Computed values

At the PBEsol on HSE06 geometries level, Ir at an interstitial site in sapphire (Al₂O₃) (defect charge -2, electron spin 1/2, point symmetry ~C1) (remark: a lower, rearranged state exists) shows a spin population summed over all Al atoms of 0.06 electrons, a spin population summed over all Ir atoms of 0.59 electrons and a spin population summed over all O atoms of 0.35 electrons.
According to r2SCAN+rVV10, the ligand transfer F* + AlCl(CH3)2 → Cl* + AlF(CH3)2, which hands Cl to a top Hf atom (originally bonded to 6 F) on (1̄11) surface of HfF₄ (1.78 nm² slab cell) has a ΔZPE of activation from the adsorbed state of 0.00 eV, a zero-point correction to the apparent activation barrier, measured from the separated reactants of 0.08 eV, a zero-point correction to the adsorption energy before reaction of 0.08 eV and a ZPE correction to the reaction energy (separated reactants → separated products) of 0.00 eV.
According to r2SCAN with semicore states, an In atom (bonded to 5 O at 2.12 to 2.20 Å) in a-InGaZnO (In:Ga:Zn = 2:1:1) (quenched, defect-free, sample ID 8) (remark: such values missed their lab check, which had only other elements; a learned potential made the glass) has an indium-115 quadrupolar coupling C_Q of -94 MHz.
According to rev-vdW-DF2, MoHCp2 adsorbed on Si-terminated Mo5Si3(110) has a q_Bader(ads) of -0.08 e, a ΔΦ (after minus before adsorption) at one adsorbate per 1.68 nm² of -1.37 eV and a top harmonic vibrational frequency of the adsorbed species of 3150 cm-1.
According to HSE06-D3(BJ)//r2SCAN+rVV10, the reaction Pd* + en(g) → Pd(en)* (en = ethylenediamine) at a top Pd atom (originally bonded to 4 Cl) on (110)-oriented α-PdCl₂ (1.55 nm² slab cell) (remark: not checked against measurements) has a reaction energy of the ligand uptake step of -1.39 eV.
At the r2SCAN + harmonic transition-state theory level, a near-interface Si dangling-bond defect backed by one Si and two O in SiO₂ on Si(111) (1.4 Å into the amorphous SiO2 from interface 1, total charge 0, reaction: Si• + NH3 → Si-NH2 + H) (remark: one path at one site in one model; the bonds that change differ from those named; the released atom ends up bonded, not free; only one step of a longer route, starting from an intermediate; only H's modes are counted; no tunnelling; not checked against measurements) shows a k_H/k_D for the reverse reaction at 125 °C of 2.0 and a k_H/k_D for the reverse reaction at 400 °C of 1.6.
According to r2SCAN+rVV10//rev-vdW-DF2, atomic H adsorbed on Si-terminated MnP-type RhSi(011) (axes b < a < c) precovered with 18.9 F per nm² (slab cell with a surface area of 1.58 nm²) (remark: the same calculation in rev-vdW-DF2 missed its lab check on clean surfaces; the surface itself rearranges; the layer rearranges into a lower form than its reference; an adsorbed state may be short-lived; may include a further rebuilding of the surface) has a ΔE_form, H₂(g) reference of 1.36 eV and a change in adsorption energy relative to the clean surface (positive = weaker binding) of 1.73 eV.
According to DFT-PBEsol, the band of the O-H stretch of hydrogen-bonded OH bonded to Si (the higher in wavenumber of 2 such; one mode per cell) at the reacting site before the step Zr-O-H* + HfCl4 → Zr-O-HfCl3* + HCl (earlier: ZrCl4 binds at O-H and loses Cl as HCl, then H2O replaces the grafted group's Cl with OH, releasing HCl (three times)) on alpha-cristobalite SiO₂ (101) surface carrying 4.9 × 10¹⁴ single silanols/cm² (1.6 nm² per periodic cell) has an average length of the stretching bonds of 1.002 angstrom.
At the r2SCAN+rVV10 level, the ligand transfer O* + Hacac → O-H* + acac*, which hands acac to a top W atom (originally bonded to 5 O) on bare monoclinic WO3(001) (1.08 nm² cell) (remark: not checked against measurements; a higher saddle may lie on the way; a lower path may exist; its electronic state is in doubt; the saddle covers only part of the step; the saddle may be that of another motion) shows an E_a from the adsorbed state of 3.92 eV, an energy of the TS referenced to the separated reactants of 2.51 eV and an overall barrier (largest rise from any state to a later one) of 3.92 eV.
According to HISS, interstitial H near the interface of SiO2 on the polar faces of Al0.25Ga0.75N (2.4 Å into the amorphous SiO2 from interface 1, the metal face, (0001), of Al0.25Ga0.75N against SiO2, bonded to 1 O at charge +1, bonded to 1 Al + 1 Si at charge -1) (remark: one site in one model; its depth differs with its charge; the same calculation in HSE06 missed its lab check) has a +1/-1 CTL relative to the Al₀.₂₅Ga₀.₇₅N VBM of 3.28 eV.
At the DFT-r2SCAN level, amorphous tin zinc oxide (Sn:Zn = 1:1 in atomic ratio) with interstitial hydrogen (charge state q = +1, hydroxyl with r(O–Zn) = 1.98, 2.00, 2.11 Å and r(H···O) = 1.87 Å to the next O) (remark: a learned potential made the glass; this method's wavenumbers just missed their lab check) shows an ω(O-H), harmonic stretch of 3387 cm-1, a d_O-H of 0.983 angstrom and a q_Bader(H) of 0.61 e.
At the rev-vdW-DF2 level, an ordered monolayer of the phosphonic acid C2H7O3P (R-PO(OH)2 → RPO3H* + ½ H2, R = ethyl) on bare Pt(111) surface (packing density 4.28 molecules/nm², 2 per supercell) shows a ⟨N_bonds⟩ (molecule–surface) of 2 per molecule and a mean O_ads–Pt_surf bond length of 2.16 angstrom.
At the ωB97M-V//ωB97X-D3(BJ) (ωB97X-V for some structures) level, the reactant complex of the gas-phase ligand exchange MoO2(acac)2 + Al(CH3)3 → MoO2(acac)(CH3) + Al(acac)(CH3)2 (singlet; acac: acetylacetonate) (remark: not checked against measurements) shows a H_rel (298 K, separated reactants as zero) of -100.3 kJ/mol.
At the PBEsol with a finer k-mesh on r2SCAN+rVV10 geometries level, a shorted capacitor of polar (Pca21) ZrO2 (001) between Mo(110) electrodes (8 cation planes thick, bcc Mo strained to fit the film, abrupt single-domain model, polarization counted from cubic fluorite, with 1 O removed for each outermost cation at its top interface, polarized toward the top interface) (remark: not checked against measurements; an energy is sensitive to the k-mesh; includes any change in the interface's reconstruction) shows a reduction energy of the stoichiometric interface (relative to O₂ at 0 K, uncorrected) of 4.48 eV per O removed.
At the DD-PBE0 + transition-state theory with r2SCAN prefactors level, interstitial O in amorphous In-Zn oxide (In:Zn = 2:1) (mean over sites) (remark: a learned potential made the glass; not checked against measurements; it may sooner change its charge at most sites; a lower hop is often missed) shows a decimal logarithm of the per-second rate at which the extra oxide ion moves on over the lowest barrier, charge -2, at 100 °C of 0.1, a decimal logarithm of the per-second rate at which the extra oxide ion moves on over the lowest barrier, charge -2, at 250 °C of 3.8 and a decimal logarithm of the per-second rate at which the extra oxide ion moves on over the lowest barrier, charge -2, at 400 °C of 5.8.
At the r2SCAN+rVV10 + harmonic transition-state theory on rescaled r2SCAN geometries and vibrations level, Br migration by the interstitial mechanism in OsAl (Pm-3m) (under 1 bar each of HBr and H2, as if the solution stayed dilute and no compound formed) (remark: not checked against measurements; the small cell strains the interstitial, raising its energy; the small cell strains the saddle, raising its energy) shows a log10 permeability in atoms/(m·s) at 100 °C of -114.9, a log10 permeability in atoms/(m·s) at 400 °C of -56.1 and a log10 permeability in atoms/(m·s) at 800 °C of -28.8.